{"formula": "rutile RuO2(0 0 1) surface", "case": "20.1 Å film", "xc": "PBEsol", "D(E) averaged from about 0.2 eV below to about 0.2 eV above E_F [states/eV per atom]": 0.510}
{"formula": "bcc Fe(0 0 1) surface", "sg": "Im-3m, cubic", "case": "5.7 Å film", "xc": "PBEsol", "D(E) averaged from about 0.2 eV below to about 0.2 eV above E_F [states/eV per atom]": 1.422, "spin polarisation in the vicinity of the Fermi level [%]": -64.75, "largest atomic spin magnetic moment [μB]": 2.880}
{"formula": "NbWO4", "sg": "Cm", "case": "sheet, 1 layer", "xc": "PBE+D3(BJ)", "D(E) averaged from about 0.2 eV below to about 0.2 eV above E_F [states/eV per atom]": 0.337}
{"formula": "MnP-type WP", "sg": "Pnma", "case": "(001) surface, 9.3 Å film", "xc": "r2SCAN", "D(E) averaged from about 0.2 eV below to about 0.2 eV above E_F [states/eV per atom]": 0.521}
{"formula": "1T-TiSe2", "sg": "P-3m1", "case": "sheet, 1 layer", "xc": "optB88-vdW", "D(E) averaged from about 0.2 eV below to about 0.2 eV above E_F [states/eV per atom]": 0.319}
{"formula": "MnP-type PdSi(1 0 0) surface", "case": "8.3 Å film", "xc": "PBEsol", "D(E) averaged from about 0.2 eV below to about 0.2 eV above E_F [states/eV per atom]": 0.386}
{"formula": "ordered NiSe0.5S0.5", "sg": "P-6m2, hexagonal", "xc": "PBE", "D(E) averaged from about 0.2 eV below to about 0.2 eV above E_F [states/eV per atom]": 0.663, "mean Fermi velocity ⟨v_F⟩ [10⁵ m/s]": 3.597}
{"formula": "Cu2GeSe4", "sg": "I-42m", "xc": "PBE", "D(E) averaged from about 0.2 eV below to about 0.2 eV above E_F [states/eV per atom]": 0.731}
{"formula": "NiHg2CdPb2", "sg": "R-3m", "xc": "PBEsol", "D(E) averaged from about 0.2 eV below to about 0.2 eV above E_F [states/eV per atom]": 0.469}
{"formula": "TiB", "sg": "Pnma, orthorhombic", "xc": "PBE", "D(E) averaged from about 0.2 eV below to about 0.2 eV above E_F [states/eV per atom]": 0.513}
{"formula": "CuNiAl(1 0 0) surface", "sg": "I4mm, tetragonal", "case": "5.9 Å film", "xc": "PBE", "remark": "doubtful", "D(E) averaged from about 0.2 eV below to about 0.2 eV above E_F [states/eV per atom]": 0.509}
{"formula": "CaPd2As2", "case": "(100) surface slab, about 9 Å thick (on the ordered crystal's own axes), with Sb for the outermost As", "xc": "r2SCAN", "D(E) averaged from about 0.2 eV below to about 0.2 eV above E_F [states/eV per atom]": 0.478}